{"compound": "Ca2Zn15In2", "space_group": "R-3m", "method": "r2SCAN", "reflectance at 450 nm [%]": 75, "reflectance at 550 nm [%]": 73, "reflectance at 633 nm [%]": 72, "reflectance at 650 nm [%]": 71}
{"compound": "Zr2Ni3Zn", "space_group": "No. 194", "method": "r2SCAN", "reflectance at 450 nm [%]": 59, "reflectance at 550 nm [%]": 65, "reflectance at 633 nm [%]": 64, "reflectance at 650 nm [%]": 63}
{"compound": "LaYPd6", "space_group": "No. 123", "method": "r2SCAN", "reflectance at 450 nm [%]": 53, "reflectance at 550 nm [%]": 49, "reflectance at 633 nm [%]": 47, "reflectance at 650 nm [%]": 47}
{"compound": "La3IrIn3Sn2", "space_group": "No. 189", "method": "r2SCAN", "reflectance at 450 nm [%]": 52, "reflectance at 550 nm [%]": 50, "reflectance at 633 nm [%]": 49, "reflectance at 650 nm [%]": 50}
{"compound": "Th2In", "space_group": "No. 140", "method": "r2SCAN", "reflectance at 450 nm [%]": 69, "reflectance at 550 nm [%]": 70, "reflectance at 633 nm [%]": 68, "reflectance at 650 nm [%]": 68}
{"compound": "BaZnGaGe2", "space_group": "No. 119", "method": "r2SCAN", "reflectance at 450 nm [%]": 58, "reflectance at 550 nm [%]": 61, "reflectance at 633 nm [%]": 58, "reflectance at 650 nm [%]": 57}
{"compound": "RbZn2F6", "space_group": "No. 162", "method": "r2SCAN", "reflectance at 450 nm [%]": 6, "reflectance at 550 nm [%]": 24, "reflectance at 633 nm [%]": 11, "reflectance at 650 nm [%]": 14}
{"compound": "K3Po2S", "space_group": "No. 189", "method": "r2SCAN+rVV10", "reflectance at 450 nm [%]": 32, "reflectance at 550 nm [%]": 38, "reflectance at 633 nm [%]": 38, "reflectance at 650 nm [%]": 38}